r2SCAN+rVV10 run on lone titanium adatom on suspended monolayer 1H-MoSe₂ with one Mo vacancy and its entire first Se coordination shell of six atoms also vacant (remark: this method missed its lab check; may not be converged; the empty opening is metastable) finished: transition-state energy relative to the isolated atom, for passage through the sheet = -6.50 eV, energy relative to bulk Ti at the transition state for passing through = -1.63 eV, energy change from an adatom on the pristine sheet to the transition state for crossing the sheet = -4.52 eV